Calculations on D023 zirconium trialuminide in I4/mmm with r²SCAN+rVV10 yield a density of states within about 0.4 eV of the Fermi level of 0.251 states/eV per atom.

Calculations on hexagonal vanadium diboride with r2SCAN yield a density of states within about 0.4 eV of the Fermi level of 0.372 states/eV per atom.

With r2SCAN, we obtain for orthorhombic Ba2Sr2Hg3Ga in Pmm2 ((1,1) superlattice) a density of states within about 0.4 eV of the Fermi level of 0.802 states/eV per atom.

Calculations on orthorhombic Ta2Zn3Pt3 in Pmc21 ((2,2) superlattice) with HSE06 yield a density of states within about 0.4 eV of the Fermi level of 0.415 states/eV per atom.

With LDA, we obtain for BaSiGe in P2/m (1 + 1 superlattice) a density of states within about 0.4 eV of the Fermi level of 0.251 states/eV per atom.

Calculations on A15 Mo3Ge with r2SCAN yield a density of states within about 0.4 eV of the Fermi level of 0.485 states/eV per atom.

Calculations on tetragonal IrCoSi in P4/nmm with MS2 (remark: doubtful: a missing or small moment may come from starting with too little spin, or none) yield a density of states within about 0.4 eV of the Fermi level of 0.936 states/eV per atom.

With PBEsol, we obtain for A15 Mo3Al in Pm-3n a density of states within about 0.4 eV of the Fermi level of 0.431 states/eV per atom.

With LDA, we obtain for tetragonal LaPd2SbP in P4/nmm a density of states within about 0.4 eV of the Fermi level of 0.396 states/eV per atom.

Calculations on orthorhombic silver tetrafluoroaurate (AgAuF4) in Pmmm ((1,1) superlattice) with SCAN+rVV10 yield a density of states within about 0.4 eV of the Fermi level of 0.417 states/eV per atom.

Calculations on trigonal NbSeS in P3m1 ((3,3) superlattice) with r²SCAN+D3(BJ) yield a density of states within about 0.4 eV of the Fermi level of 0.532 states/eV per atom.

With HSE06, we obtain for orthorhombic TaNbPd6 in Pmm2 ((1,1) superlattice) a density of states within about 0.4 eV of the Fermi level of 0.398 states/eV per atom.

Calculations on full-Heusler FeCo2Ga with HSE06 yield a density of states within about 0.4 eV of the Fermi level of 0.528 states/eV per atom, a spin polarisation near the Fermi level of -52.53 % and a largest spin moment on one atom of 3.089 μB.

With LDA (VWN), we obtain for hexagonal Ba2Co3Rh3Pb4 in P6/mmm ((1,1) superlattice) (remark: doubtful) a density of states within about 0.4 eV of the Fermi level of 0.969 states/eV per atom, a spin polarisation near the Fermi level of -26.45 % and a largest spin moment on one atom of 0.351 μB.

With PBEsol, we obtain for RuCoCuAl in P4mm a density of states within about 0.4 eV of the Fermi level of 1.109 states/eV per atom, a spin polarisation near the Fermi level of -31.10 % and a largest spin moment on one atom of 1.063 μB.

With vdW-DF2, we obtain for cubic PtAg3 in Pm-3m a density of states within about 0.4 eV of the Fermi level of 0.292 states/eV per atom.

Calculations on Nb2W2C3 in C2/m with PBEsol yield a density of states within about 0.4 eV of the Fermi level of 0.397 states/eV per atom.

With r2SCAN, we obtain for BaSrMgZnN in Pmmm (1 + 1 superlattice) a density of states within about 0.4 eV of the Fermi level of 0.634 states/eV per atom.

Calculations on rhombohedral Y3Sc3Zn2N2 in R-3m ((2,2) superlattice) with PBEsol yield a density of states within about 0.4 eV of the Fermi level of 0.771 states/eV per atom.

With LDA, we obtain for orthorhombic Zr2CuRh in Cmmm ((1,1) superlattice) a density of states within about 0.4 eV of the Fermi level of 0.940 states/eV per atom.

With r2SCAN, we obtain for monoclinic Nb4Te4SeS in Cm ((1,1) superlattice) a density of states within about 0.4 eV of the Fermi level of 0.354 states/eV per atom.

With r²SCAN+rVV10, we obtain for monoclinic Ti2PdIrSiGe in Pm ((1,1) superlattice) a density of states within about 0.4 eV of the Fermi level of 0.606 states/eV per atom.

Calculations on hexagonal Ti6HfAl in P-6m2 ((1,1) superlattice) with r2SCAN yield a density of states within about 0.4 eV of the Fermi level of 0.977 states/eV per atom.

With PBEsol, we obtain for tetragonal MoCoRhAl3 in P4/mmm ((1,1) superlattice) a density of states within about 0.4 eV of the Fermi level of 0.666 states/eV per atom.

With PBEsol, we obtain for orthorhombic Ni4CuAgPb2 in Pmm2 ((1,1) superlattice) a density of states within about 0.4 eV of the Fermi level of 0.630 states/eV per atom.

With r²SCAN-L, we obtain for MoWSiGe3 in Amm2 (1 + 1 superlattice) a density of states within about 0.4 eV of the Fermi level of 0.219 states/eV per atom.

Calculations on AlGaTe2 in P4/mmm (1 + 1 superlattice) with r2SCAN yield a density of states within about 0.4 eV of the Fermi level of 0.379 states/eV per atom.

Calculations on rhombohedral CdHgSeS in R3m ((1,1) superlattice) with r2SCAN yield a density of states within about 0.4 eV of the Fermi level of 0.362 states/eV per atom.

Calculations on MAX-phase V2CGe with r2SCAN yield a density of states within about 0.4 eV of the Fermi level of 0.612 states/eV per atom.

Calculations on monoclinic SbAs5 in Cm with PBEsol yield a density of states within about 0.4 eV of the Fermi level of 0.166 states/eV per atom.

With r²SCAN+D3(BJ)+SOC, we obtain for trigonal ZrVTe4 in P-3m1 ((1,1) superlattice) a density of states within about 0.4 eV of the Fermi level of 0.571 states/eV per atom, a largest spin moment on one atom of 1.758 μB and a largest orbital moment on one atom, in size of 0.073 μB.

Calculations on tetragonal TaFe2Ni2Zn in P-4m2 ((2,2) superlattice) with HISS yield a density of states within about 0.4 eV of the Fermi level of 0.344 states/eV per atom, a spin polarisation near the Fermi level of 14.34 % and a largest spin moment on one atom of 2.930 μB.